First-principles data

ordered Hf$_{0.5}$Zr$_{0.5}$O$_{2}$ (space group No. 7), complex formed by a Si dopant on a Hf site and a W dopant on a Hf site, polar orthorhombic phase, Hf and Zr in alternate (001) planes, charge 0, spin 1, about C1 symmetry, nucleus: Zr with 7 O at 2.11 to 2.30 Å, 3.36 Å from the atom with the most spin by DFT-HSE06 (remark: hardly checked against measurements for such a metal; the isotropic part is numerically unsure by about 3 MHz; the isotropic part lacks core polarization) => isotropic ⁹¹Zr hyperfine coupling a -5.64 MHz
monoclinic ZrO2 (space group P21/c), Cl on O's site next to interstitial H, charge +1, spin 1/2, on the O site with 3 Zr at a mean 2.09 Å, about C1 symmetry, nucleus: Zr with 7 O at 2.05 to 2.29 Å, 3.17 Å from the atom with the most spin by r²SCAN on HSE06 geometries (remark: hardly checked against measurements for such a metal; this charge is never the stable one; much of the isotropic part may be the PAW potential's error; the isotropic part is numerically unsure by about 3 MHz; the orbital term is left out, and may be large; the isotropic part lacks core polarization; in a test radical the isotropic part was over 25% off the all-electron value) => isotropic ⁹¹Zr hyperfine coupling a 24.4 MHz
ZrSiO4 (space group I41/amd), Al on Si's site next to a vacancy of O, charge +2, spin 1/2, about C1 symmetry, nucleus: Zr with 8 O at 2.11 to 2.31 Å, 2.18 Å from the atom with the most spin by DD-PBE0 on HSE06 geometries (remark: the isotropic part is numerically unsure by about 3 MHz; the isotropic part lacks core polarization) => isotropic ⁹¹Zr hyperfine coupling a 10.6 MHz